crystal & space group & case & functional & average outward displacement of the defect's nearest neighbors [angstrom] & maximum change in position of a host atom [angstrom] \\
\hline
Cd3Zn2S4Te & Imm2 & neutral Zn vacancy (next to 2 S and 2 Te), 30-atom cell & DFT-r2SCAN & -0.244 & 0.688 \\